Calculated properties

crystal  space group  case  theory  remark  formation energy [eV]
trigonal Mg3Y3RhPd2  P31m  neutral Pd vacancy, 27-atom cell, from the pure elements  r2SCAN+rVV10  -  2.37
rhombohedral Ti3PtSe6  R-3  neutral Pt on the Ti site (site 2 of 2), 30-atom cell, from the pure elements  r²SCAN  -  3.41
orthorhombic Zr2PtSi2  Immm  neutral Pt on the Si site, 35-atom cell, from the pure elements  PET-OMat-S (machine-learned potential)  -  0.57
Ba3ZrTi2O9  Amm2  neutral O vacancy (next to 2 Ti), 30-atom cell, from the pure elements  r2SCAN+rVV10  -  6.40
orthorhombic RuCoAl2  Pmm2  neutral Al vacancy (next to 6 Al, 2 Co and 6 Ru), 24-atom cell, from the pure elements  PET-OMat-S (machine-learned potential)  -  4.06
monoclinic Rb2PdPtO4  Pm  neutral Pt vacancy, 32-atom cell, from the pure elements  AM05  doubtful: it includes the strain energy of another functional's geometry  3.12
Mo2CrRuN4  P3m1  neutral Ru vacancy, 32-atom cell, from the pure elements  PBEsol  -  -2.12
tetragonal LaAgIn5  P4/mmm  neutral In self-interstitial, 28-atom cell, from the pure elements  MS0  doubtful: it includes the strain energy of another functional's geometry  0.68
trigonal Y3Zr2N4  P-3m1  neutral N vacancy (site 1 of 2), 36-atom cell, from the pure elements  r²SCAN  -  4.33
Ti3Mo2Al  P4/mmm  neutral N interstitial, 24-atom cell, from the pure elements  r²SCAN  -  -2.13
TaW2Mo  Immm  neutral Ta vacancy, 36-atom cell, from the pure elements  HSE06  doubtful: it includes the strain energy of another functional's geometry  5.51
Sr6RhPt  P-31c  neutral Rh vacancy, 32-atom cell, from the pure elements  optB88-vdW  doubtful: it includes the strain energy of another functional's geometry  1.12